Calculated properties

According to G0W0@r²SCAN, Ca2SnS4 [No. 62] has a lowest direct QP gap from one-shot GW starting from r2SCAN of 4.18 eV and a difference between the direct and fundamental band gaps (G0W0 from r2SCAN) of 0.00 eV.
According to r²SCAN+rVV10, TiNb3S6 [No. 182] has a calculated density of 4.79 g/cm3, an energy relative to competing phases of -35 meV per atom, a cohesive energy of the solid of 5.86 eV/atom and a D(E_F) of 0.04 per eV per atom.